Simulation summary

Within r2SCAN+U, K2NiF4-type VSr2O4 is found to have a largest spin magnetic moment in an atom-centered sphere of 0.77 Bohr magnetons.

OsBaCl6 in R-3m, no. 166 was studied in r2SCAN+rVV10, where its largest spin magnetic moment in an atom-centered sphere equals 1.15 Bohr magnetons.

Ni6CoMo2 in C2/m, no. 12 was studied in r²SCAN, where its largest spin magnetic moment in an atom-centered sphere equals 1.36 Bohr magnetons.

GdRhIn in P-62m was studied in r²SCAN, where its largest spin magnetic moment in an atom-centered sphere equals 7.10 Bohr magnetons.

IrHfYO6 in P-31c, no. 163 was studied in r²SCAN, where its largest spin magnetic moment in an atom-centered sphere equals 0.81 Bohr magnetons.

Within r²SCAN, Al3CrS6 in R3 is found to have a largest spin magnetic moment in an atom-centered sphere of 2.71 Bohr magnetons.

Within r²SCAN, Au8Fe in I4/mmm, no. 139 is found to have a largest spin magnetic moment in an atom-centered sphere of 3.31 Bohr magnetons.

Within r2SCAN+U, NiCu2Cs2F6 in C2/m, no. 12 is found to have a largest spin magnetic moment in an atom-centered sphere of 1.74 Bohr magnetons.

CoLa2Ge in P21/m, no. 11 was studied in r²SCAN, where its largest spin magnetic moment in an atom-centered sphere equals 1.59 Bohr magnetons.

Within r2SCAN+U+rVV10, Mn2F7 in P-1, no. 2 is found to have a largest spin magnetic moment in an atom-centered sphere of 3.11 Bohr magnetons.

MnLiHP2O7 in P-1, no. 2 was studied in r2SCAN+U, where its largest spin magnetic moment in an atom-centered sphere equals 4.22 Bohr magnetons.

Within r2SCAN+U, NiSbP2O8 in P21/m, no. 11 is found to have a largest spin magnetic moment in an atom-centered sphere of 1.72 Bohr magnetons.